DFT results

Q: What does transition-state theory on rev-vdW-DF2//r2SCAN+rVV10 give for the reaction O-H* + Hf(NMe2)4 → O-Hf(NMe2)3* + HNMe2 (Hf(NMe2)4 = tetrakis(dimethylamido)hafnium) at a full inhibitor layer of tris(dimethylamino)(methyl)silane (bound by SiMe(NMe2)3 + H* → SiC5H15N2* + C2H7N; 1.4 per nm²), less one molecule per cell, on amorphous SiO2 with 4.1×10¹⁴ OH/cm² (1.45 nm² cell, gas at 10 Pa) (remark: not checked against measurements; an upper limit; one patch of a glass that a learned potential made; other bonds change too; the slab has a lower form; with estimated vibrations)?
A: The Arrhenius desorption energy E_des of the gaseous product, T = 250 °C is 0.49 eV and the log10 k in s⁻¹ for the product desorption step at 250 °C is 12.1.